| Crystal | System | Method | ⟨dNN⟩ [angstrom] | Height difference Δz between the highest and lowest atoms [angstrom] | Average nearest-neighbor distance at the 6-coordinate Y site [angstrom] |
|---|---|---|---|---|---|
| GeYSbTe₄ | sheet, constrained to the GeBiSbTe₄ lattice | DFT-PBEsol | 2.940 | 11.13 | 3.049 |